Compound; System; Functional; Remark; Result
elementary step NH(ads) + O(ads) → OH(ads) + N(ads) on Rh(211); -; harmonic transition-state theory on optB88-vdW//rev-vdW-DF2; the same calculation in rev-vdW-DF2 missed its lab check on barriers; "log10 of the forward reaction rate per site in s⁻¹ at unit coverages and 200 °C 7.4; log10 of the forward reaction rate per site in s⁻¹ at unit coverages and 300 °C 8.3; log10 of the forward reaction rate per site in s⁻¹ at unit coverages and 400 °C 9.0; log10 of the site-normalized backward rate constant in s⁻¹ at unit coverages, 300 °C 6.1"
the reaction AlCl2* → AlCl* + Cl* on Al/Rh-terminated RhAl(110); -; harmonic transition-state theory on optB88-vdW//rev-vdW-DF2; the same calculation in rev-vdW-DF2 missed its lab check on barriers; "log10 of the forward rate constant in s⁻¹ at 200 °C 10.9; log10 of the forward rate constant in s⁻¹ at 300 °C 11.2; log10 of the forward rate constant in s⁻¹ at 400 °C 11.4; log10 of the site-normalized backward rate constant in s⁻¹ at unit coverages, 300 °C 11.2"
breakdown of CH3CH already adsorbed on molybdenum (321) into CH3* and CH*; -; harmonic transition-state theory on r2SCAN+rVV10//rev-vdW-DF2; the same calculation in rev-vdW-DF2 missed its lab check on barriers; "log10 of the forward rate constant in s⁻¹ at 200 °C 4.8; log10 of the forward rate constant in s⁻¹ at 300 °C 6.2; log10 of the forward rate constant in s⁻¹ at 400 °C 7.3; log10 of the site-normalized backward rate constant in s⁻¹ at unit coverages, 300 °C -3.4"
the reaction Mo(NH)F3* → MoF3* + NH* on Mo/N-terminated β-Mo2N(001); -; harmonic transition-state theory on RPBE//rev-vdW-DF2; -; "log10 of the forward rate constant in s⁻¹ at 200 °C -5.4; log10 of the forward rate constant in s⁻¹ at 300 °C -2.2; log10 of the forward rate constant in s⁻¹ at 400 °C 0.1; log10 of the site-normalized backward rate constant in s⁻¹ at unit coverages, 300 °C 2.5"
the reaction AlI* → Al* + I* on Al/Sc-terminated Al3Sc(111); -; harmonic transition-state theory on RPBE//rev-vdW-DF2; -; "log10 of the forward rate constant in s⁻¹ at 200 °C 9.0; log10 of the forward rate constant in s⁻¹ at 300 °C 9.6; log10 of the forward rate constant in s⁻¹ at 400 °C 10.0; log10 of the site-normalized backward rate constant in s⁻¹ at unit coverages, 300 °C 10.2; log10 of the reactive sticking coefficient at 300 °C 0.0"
CCHCHCHCHC* → CCHCHCHCC* + H* on Ir(111) precovered with 5.8 O/nm²; 1.03 nm² cell; harmonic transition-state theory on optB88-vdW//rev-vdW-DF2; "the same calculation in rev-vdW-DF2 missed its lab check on clean surfaces' barriers; the barrier may be too high, as the path starts above the reactants' lowest state"; "log10 of the forward rate constant in s⁻¹ at 200 °C -5.8; log10 of the forward rate constant in s⁻¹ at 300 °C -2.5; log10 of the forward rate constant in s⁻¹ at 400 °C -0.2; log10 of the site-normalized backward rate constant in s⁻¹ at unit coverages, 300 °C 1.2"
reaction Ru(CO)* → Ru* + CO* on Ru/Si-terminated CsCl-type RuSi(110); -; harmonic transition-state theory on rev-vdW-DF2; this method missed its lab check on barriers; "log10 of the forward rate constant in s⁻¹ at 200 °C 7.4; log10 of the forward rate constant in s⁻¹ at 300 °C 8.2; log10 of the forward rate constant in s⁻¹ at 400 °C 8.8; log10 of the site-normalized backward rate constant in s⁻¹ at unit coverages, 300 °C 10.5"
surface reaction AlH(CH3)2Cl* + Ti(CH3)Cl2* → Ti(CH3)2Cl2* + AlH(CH3)Cl* on the Al-terminated γ-TiAl(110) surface; -; harmonic transition-state theory on rev-vdW-DF2; "this method missed its lab check on barriers; a bond is so stretched that an adsorbate may be little more than its pieces; close to its periodic image, so may depend on the cell's size; a lower path, on which other bonds change too, may exist; the barrier may be far too high, as the path may not begin at the reactant's lowest pose; only an estimate, as no saddle converged"; "log10 of the forward reaction rate per site in s⁻¹ at unit coverages and 200 °C 4.9; log10 of the forward reaction rate per site in s⁻¹ at unit coverages and 300 °C 6.3; log10 of the forward reaction rate per site in s⁻¹ at unit coverages and 400 °C 7.3"
the reaction Ni(CH2CHCH2)(CH2CHCH)* → Ni(CH2CHCH2)* + CH2CHCH* on Al/Ni-terminated NiAl(110); -; harmonic transition-state theory on rev-vdW-DF2; "this method missed its lab check on barriers; the saddle has no imaginary mode on a rigid slab"; "log10 of the forward rate constant in s⁻¹ at 200 °C 6.5; log10 of the forward rate constant in s⁻¹ at 300 °C 7.6; log10 of the forward rate constant in s⁻¹ at 400 °C 8.4; log10 of the site-normalized backward rate constant in s⁻¹ at unit coverages, 300 °C 8.6"
WOI2(ads) → WOI(ads) + I(ads) on Si-terminated tetragonal WSi2(112); -; harmonic transition-state theory on rev-vdW-DF2; "this method missed its lab check on barriers; the surface itself rearranges; no saddle, as the path falls straight to the products"; "log10 of the forward rate constant in s⁻¹ at 200 °C 13.0; log10 of the forward rate constant in s⁻¹ at 300 °C 13.1; log10 of the forward rate constant in s⁻¹ at 400 °C 13.1"
SiF2N(CH3)2* decomposition to N(CH3)2* + SiF2* on an Ni-terminated δ-Ni2Si(100) slab with axes labelled so that b < a < c; -; harmonic transition-state theory on rev-vdW-DF2; this method missed its lab check on barriers; "log10 of the forward rate constant in s⁻¹ at 200 °C 0.9; log10 of the forward rate constant in s⁻¹ at 300 °C 3.1; log10 of the forward rate constant in s⁻¹ at 400 °C 4.7"
the reaction SiOC(CH3)(CHC(CH3)(O))* → acac* + Si* on Ru(10-11); acac: acetylacetonate; harmonic transition-state theory on RPBE//rev-vdW-DF2; -; "log10 of the forward rate constant in s⁻¹ at 200 °C 3.9; log10 of the forward rate constant in s⁻¹ at 300 °C 5.6; log10 of the forward rate constant in s⁻¹ at 400 °C 6.8; log10 of the site-normalized backward rate constant in s⁻¹ at unit coverages, 300 °C 3.0"
reaction CH2C(O)CHO* + O* → CH2C(O)CO* + OH* on the Cu(111) surface; -; harmonic transition-state theory on optB88-vdW//rev-vdW-DF2; the same calculation in rev-vdW-DF2 missed its lab check on barriers; "log10 of the forward reaction rate per site in s⁻¹ at unit coverages and 200 °C 1.7; log10 of the forward reaction rate per site in s⁻¹ at unit coverages and 300 °C 3.8; log10 of the forward reaction rate per site in s⁻¹ at unit coverages and 400 °C 5.3; log10 of the site-normalized backward rate constant in s⁻¹ at unit coverages, 300 °C 3.3"
reaction CuH* + H* → Cu* + H2* on Al-terminated θ-CuAl2(001); -; harmonic transition-state theory on optB88-vdW//rev-vdW-DF2; "the same calculation in rev-vdW-DF2 missed its lab check on barriers; the saddle is only one stage's, and another may be higher; a lower minimum lies just before the saddle; DFT didn't follow the whole path"; "log10 of the forward reaction rate per site in s⁻¹ at unit coverages and 200 °C 5.3; log10 of the forward reaction rate per site in s⁻¹ at unit coverages and 300 °C 6.8; log10 of the forward reaction rate per site in s⁻¹ at unit coverages and 400 °C 7.8"
elementary step cyclo[C(CH3)CH2CH2CH2CH2]* → cyclo[C(CH3)CH2CH2CH2CH]* + H* on the Pt(111) surface; -; harmonic transition-state theory on optB88-vdW//rev-vdW-DF2; the same calculation in rev-vdW-DF2 missed its lab check on barriers; "log10 of the forward rate constant in s⁻¹ at 200 °C 7.2; log10 of the forward rate constant in s⁻¹ at 300 °C 8.2; log10 of the forward rate constant in s⁻¹ at 400 °C 8.9; log10 of the site-normalized backward rate constant in s⁻¹ at unit coverages, 300 °C 4.6"
Cl atom transfer from adsorbed AlBr2Cl to the Al-terminated Al3Ti(110) surface, leaving AlBr2*; -; harmonic transition-state theory on rev-vdW-DF2; this method missed its lab check on barriers; "log10 of the forward rate constant in s⁻¹ at 200 °C 10.8; log10 of the forward rate constant in s⁻¹ at 300 °C 11.1; log10 of the forward rate constant in s⁻¹ at 400 °C 11.4; log10 of the site-normalized backward rate constant in s⁻¹ at unit coverages, 300 °C 11.9; log10 of the reactive sticking coefficient at 300 °C 0.0"
dissociation of adsorbed PH into adsorbed H and adsorbed P on Si-terminated RhSi(011) with the MnP structure (b < a < c setting); -; harmonic transition-state theory on RPBE//rev-vdW-DF2; -; "log10 of the forward rate constant in s⁻¹ at 200 °C 7.7; log10 of the forward rate constant in s⁻¹ at 300 °C 8.7; log10 of the forward rate constant in s⁻¹ at 400 °C 9.3; log10 of the site-normalized backward rate constant in s⁻¹ at unit coverages, 300 °C 6.5"
the reaction CH3C* → CH3* + C* on Ni/Si-terminated NiSi(111); -; harmonic transition-state theory on r2SCAN+rVV10//rev-vdW-DF2; the same calculation in rev-vdW-DF2 missed its lab check on barriers; "log10 of the forward rate constant in s⁻¹ at 200 °C -10.5; log10 of the forward rate constant in s⁻¹ at 300 °C -6.4; log10 of the forward rate constant in s⁻¹ at 400 °C -3.5"
reaction BH3* + Cl* → BH2* + HCl* on the Ni(111) surface; -; harmonic transition-state theory on r2SCAN+rVV10//rev-vdW-DF2; "the same calculation in rev-vdW-DF2 missed its lab check on barriers; probably too high; only an estimate, as no saddle converged"; "log10 of the forward reaction rate per site in s⁻¹ at unit coverages and 200 °C -6.7; log10 of the forward reaction rate per site in s⁻¹ at unit coverages and 300 °C -2.6; log10 of the forward reaction rate per site in s⁻¹ at unit coverages and 400 °C 0.3; log10 of the site-normalized backward rate constant in s⁻¹ at unit coverages, 300 °C 12.2"
dissociation of SiHOC(CH3)(CHC(CH3)(O))* into acac* and SiH* on Si-terminated PtSi(011) (b < a < c setting); acac: acetylacetonate; harmonic transition-state theory on rev-vdW-DF2; "this method missed its lab check on barriers; a much lower path may exist"; "log10 of the forward rate constant in s⁻¹ at 200 °C -1.4; log10 of the forward rate constant in s⁻¹ at 300 °C 1.5; log10 of the forward rate constant in s⁻¹ at 400 °C 3.4; log10 of the site-normalized backward rate constant in s⁻¹ at unit coverages, 300 °C 4.7"
the reaction Co(CH3C(O)CHC(CH2)O)* → Co* + CH3C(O)CHC(CH2)O* on Co/Si-terminated CoSi(100); -; harmonic transition-state theory on RPBE//rev-vdW-DF2; DFT didn't follow the whole path; "log10 of the forward rate constant in s⁻¹ at 200 °C 1.2; log10 of the forward rate constant in s⁻¹ at 300 °C 3.4; log10 of the forward rate constant in s⁻¹ at 400 °C 4.9; log10 of the site-normalized backward rate constant in s⁻¹ at unit coverages, 300 °C 6.9"
reaction dmbd* → CH3C(CH2)C(CH2)CH2* + H* on Al-terminated RuAl(100); dmbd: 2,3-dimethylbutadiene; harmonic transition-state theory on optB88-vdW//rev-vdW-DF2; the same calculation in rev-vdW-DF2 missed its lab check on barriers; "log10 of the forward rate constant in s⁻¹ at 200 °C -0.8; log10 of the forward rate constant in s⁻¹ at 300 °C 1.5; log10 of the forward rate constant in s⁻¹ at 400 °C 3.2; log10 of the site-normalized backward rate constant in s⁻¹ at unit coverages, 300 °C 3.1; log10 of the reactive sticking coefficient at 300 °C 0.0"
surface reaction Ta(HBr)NBr3* → TaNBr3* + HBr* on the N termination of ε-phase TaN(10-11); -; harmonic transition-state theory on rev-vdW-DF2; "this method missed its lab check on barriers; the saddle has no imaginary mode on a rigid slab"; "log10 of the forward rate constant in s⁻¹ at 200 °C 6.9; log10 of the forward rate constant in s⁻¹ at 300 °C 8.0; log10 of the forward rate constant in s⁻¹ at 400 °C 8.7; log10 of the site-normalized backward rate constant in s⁻¹ at unit coverages, 300 °C -0.7"
bond scission of adsorbed CHCNH2 that gives CCNH2* and H* on cobalt (0001); -; harmonic transition-state theory on rev-vdW-DF2; this method missed its lab check on barriers; "log10 of the forward rate constant in s⁻¹ at 200 °C 5.2; log10 of the forward rate constant in s⁻¹ at 300 °C 6.7; log10 of the forward rate constant in s⁻¹ at 400 °C 7.8; log10 of the site-normalized backward rate constant in s⁻¹ at unit coverages, 300 °C 7.8; log10 of the reactive sticking coefficient at 300 °C 0.0"
the reaction SiCl2F* → SiCl2* + F* on Si-terminated CoSi2(111); -; harmonic transition-state theory on optB88-vdW//rev-vdW-DF2; the same calculation in rev-vdW-DF2 missed its lab check on barriers; "log10 of the forward rate constant in s⁻¹ at 200 °C 6.3; log10 of the forward rate constant in s⁻¹ at 300 °C 7.4; log10 of the forward rate constant in s⁻¹ at 400 °C 8.2; log10 of the site-normalized backward rate constant in s⁻¹ at unit coverages, 300 °C 10.2"
dissociation of SiI2OC(CH3)(CHC(CH3)(O))* into acac* and SiI2* on Si-terminated IrSi(011) (b < a < c setting); acac: acetylacetonate; harmonic transition-state theory on RPBE//rev-vdW-DF2; -; "log10 of the forward rate constant in s⁻¹ at 200 °C 6.1; log10 of the forward rate constant in s⁻¹ at 300 °C 7.6; log10 of the forward rate constant in s⁻¹ at 400 °C 8.7; log10 of the site-normalized backward rate constant in s⁻¹ at unit coverages, 300 °C 7.6"
the reaction TiI3* → TiI2* + I* on N/Ti-terminated TiN(100); -; harmonic transition-state theory on RPBE//rev-vdW-DF2; the saddle has no imaginary mode on a rigid slab; "log10 of the forward rate constant in s⁻¹ at 200 °C 6.8; log10 of the forward rate constant in s⁻¹ at 300 °C 7.8; log10 of the forward rate constant in s⁻¹ at 400 °C 8.5; log10 of the site-normalized backward rate constant in s⁻¹ at unit coverages, 300 °C 10.1"
reaction MoOCl4* + Si* → MoOCl3* + SiCl* on Mo/Si-terminated tetragonal MoSi2(110); -; harmonic transition-state theory on RPBE//rev-vdW-DF2; the barrier may be too low, as DFT didn't follow the whole path; "log10 of the forward reaction rate per site in s⁻¹ at unit coverages and 200 °C 1.4; log10 of the forward reaction rate per site in s⁻¹ at unit coverages and 300 °C 3.3; log10 of the forward reaction rate per site in s⁻¹ at unit coverages and 400 °C 4.6; log10 of the site-normalized backward rate constant in s⁻¹ at unit coverages, 300 °C -1.8"